Compound & Space group & Case & Theory & Remark & Calculated band gap [eV] & observed \\
\hline
tetragonal Co2TaTi & P4/mmm, #123 & (110) surface plane, 8.0 Å film & HSEsol & - & 0.0 & - \\
hexagonal La2O3 & P-3m1 & - & hybrid DFT (HSE06) & - & 5.3 & band gap = 5.7 eV \\
cubic Cs2SiH6 & Fm-3m, #225 & (110) surface plane, 11.8 Å film & DFT (r2SCAN) & - & 2.8 & - \\
monoclinic SnPbSSe & Cm, #8 & (010) surface plane, 12.6 Å film & hybrid DFT (HSE06) & - & 1.7 & - \\
perovskite rubidium manganese fluoride & - & - & hybrid DFT (HSE06) & not the ground state & 4.1 & - \\
trigonal Au2Ca2AsSb & P3m1, #156 & - & OFR2 & - & 0.0 & - \\
monoclinic W2SrO6 & C2/m, #12 & - & hybrid DFT (HSE06) & - & 2.6 & - \\
V2Hf2S4Te3Se & - & 2D sheet & DFT (r2SCAN) & - & 0.0 & - \\
orthorhombic ZnZr3N & Cmcm, #63 & (110) surface plane, 12.7 Å film & HSEsol & - & 0.0 & - \\
triclinic VZnO3 & P-1, #2 & - & DFT (r2SCAN) & - & 0.9 & - \\
hexagonal Al3ZnMg3 & P6_3/m, #176 & (0001) surface plane, 11.7 Å film & hybrid DFT (HSE06) & - & 0.0 & - \\
trigonal Sn2In6Mg & P-3m1, #164 & - & hybrid DFT (HSE06) & - & 0.0 & - \\
orthorhombic Nb2HfP & Cmcm, #63 & (010) surface plane, 14.7 Å film & DFT (PBEsol) & - & 0.0 & - \\
tetragonal CuFeHf2 & P4/mmm, #123 & (110) surface plane, 8.8 Å film & hybrid DFT (HSE06) & - & 0.0 & - \\
Zr2MoGe2 & P4/mbm & - & optPBE-vdW & - & 0.0 & - \\
orthorhombic IrHf2Si2 & Immm, #71 & (100) surface plane, 7.5 Å film & TM & - & 0.0 & - \\